Calculated properties

Crystal & Case & Method & Remark & Result \\
\hline
amorphous InGaZnO4 & O atom (of a hydroxyl; neighbours Zn at 1.98 Å (which has 4 O), In at 2.20 Å (6 O), In at 2.46 Å (6 O); H at 0.980 Å; 0.98 Å from the defect) at interstitial H (charge +1; as a hydroxyl; nearest metals Zn at 2.4 Å, In at 2.7 Å, In at 2.9 Å, Zn at 2.9 Å and In at 2.9 Å) & r2SCAN with a full core hole & such values missed their lab check; a learned potential made the glass; includes a lasting rearrangement of the glass & shift in the O K-edge absorption threshold with respect to the same atom without the defect 1.61 eV; centre-of-gravity shift of the O K-edge absorption spectrum with respect to the same atom in the defect-free cell 0.77 eV \\
slab model of the monoclinic HfO$_2$ (100) surface (P21/c, free-standing, 4 cation layers) & clean slab & r2SCAN+rVV10 & not checked against measurements & average metal–oxygen bond distance for surface O bonded to 2 cations 1.97 Å; ⟨q$_{Bader}$⟩ of surface O_2c -1.22 e; average metal–oxygen bond distance for surface O bonded to 4 cations 2.22 Å; ⟨q$_{Bader}$⟩ of surface O_4c -1.38 e \\
hydroxylated α-quartz SiO$_2$(0001) with 9.7 geminal silanols per nm² & etch step (*O)Si(OH)3 + HCOOH(g) → *OH + Si(OCHO)(OH)3(g) (HCOOH breaking the last Si-O back bond; once the site has reacted with 1 H2O), in-plane supercell area: 1.44 nm2 & r2SCAN+rVV10 & not checked against measurements & initial-state adsorption energy E$_{ads}$ (negative values indicate binding) -0.76 eV; energy of the separated products relative to the separated reactants 0.99 eV; reaction energy before product desorption, relative to the separated reactants -0.23 eV; energy to desorb the gaseous product 1.22 eV \\
bare Ru(0001) & surface Ru atom (bonded to 9 Ru, and to N and Hf of the adsorbate; 0.2 Å above the adsorbate-free surface's top heavy atom) beside intact adsorbed Hf(NMe2)4, coverage 0.99 per nm² & r2SCAN on r2SCAN+rVV10 geometries & - & ground-state Bader charge of Ru -0.05 e; q$_{Bader}$(Ru) with the core hole (hole charge included) -0.30 e \\